DFT results

Formula; Case; Theory; Remark; Smallest-magnitude principal value of the ²⁹Si hyperfine tensor [MHz]; Middle principal silicon-29 HFC value by magnitude [MHz]; Largest-magnitude principal component of A(²⁹Si) [MHz]
4H-carborundum; carbon self-interstitial complexed with a silicon-on-carbon antisite defect, 4H polytype, charge +1, spin 1/2, on the quasi-cubic site of C, about Cs symmetry, nucleus: Si with 4 C at 1.80 to 1.89 Å, 1.8 Å from the atom with the most spin; HSE06; "this charge is never the stable one; the isotropic part lacks core polarization"; 23.4; 23.8; 26.0